Task: estimate the HSE06-D3(BJ)//r²SCAN+rVV10 result for the reaction O-TaCl4* + H2 → O-TaHCl3* + HCl (co-reactant's ligand exchange; following O-H* + TaCl5 → O-TaCl4* + HCl; the grafted Ta is bonded to one O and one OH of the surface) on α-cristobalite SiO2(101) slab with 4.9 single Si–OH groups per square nanometer of surface (slab area 1.63 nm² per cell).
Answer: lowest unoccupied level of the slab (after the step, with any gaseous product gone, relative to vacuum) -3.59 eV